Simulation summary

- Co3S4 [Fd-3m, cubic]: r2SCAN shear modulus 64.8 GPa, E 162 GPa, lateral contraction ratio ν 0.25, ρ_calc 4.81 g/cm3, inverse volume compressibility 107 GPa, universal elastic anisotropy index 0.04 [experiment: density 4.86 g/cm³ (linneite, cubic)]
- Sr3ScP3 [P21/c]: r2SCAN+rVV10 ΔE_f -1.4 eV per atom
- V2Gd2O7 [P-1, triclinic]: r2SCAN+U avg. Bader charge (Gd) 2.22 e, avg. Bader charge (V) 2.11 e, avg. Bader charge (O) -1.24 e
- Co2As2O7 [Cm, monoclinic]: r2SCAN+U B/G 2.84, longitudinal acoustic velocity 5.74 km/s, transverse sound velocity 2.81 km/s, average speed of sound 3.16 km/s, Debye temperature θ_D 412 K, minimum lattice thermal conductivity κ_min 1.2 W/(m·K)
- H2O [Cmc21]: r2SCAN+rVV10 stiffness matrix element C11 23.7 GPa, stiffness matrix element C12 12.2 GPa, stiffness matrix element C13 10.0 GPa, stiffness matrix element C22 22.8 GPa, stiffness matrix element C23 11.2 GPa, stiffness matrix element C33 21.9 GPa
- Mg4PtCu2 [R-3m]: r2SCAN shear modulus 34.4 GPa, E 88.7 GPa, lateral contraction ratio ν 0.29, ρ_calc 5.83 g/cm3, inverse volume compressibility 70.0 GPa, universal elastic anisotropy index 0.20
- TlLi [Pm-3m, cubic]: r2SCAN stiffness matrix element C11 44.7 GPa, stiffness matrix element C12 25.9 GPa, stiffness matrix element C44 26.8 GPa
- InPt6Cr [P4/mmm, tetragonal]: r2SCAN ρ_calc 17.9 g/cm3